First-principles data

[HSE03] ScZn2 (space group P63/mmc): D(E) averaged from about 0.4 eV below to about 0.4 eV above EF = 0.645 states/eV per atom
[SOGGA] Ge2Si3C3 (space group Amm2): D(E) averaged from about 0.4 eV below to about 0.4 eV above EF = 0.123 states/eV per atom
[PBEsol] HfZr3Ta2N6 (space group Cm), V_Zr^0 (site 1 of 3), 36-atom simulation cell: D(E) averaged from about 0.4 eV below to about 0.4 eV above EF = 0.275 states/eV per atom
[rev-vdW-DF2] Hf6P3SeS5 (space group Cm): D(E) averaged from about 0.4 eV below to about 0.4 eV above EF = 0.290 states/eV per atom, ΔH_mix relative to Hf2PSe2 (R-3m) and Hf2PS2 (R-3m) = 0.683 meV/atom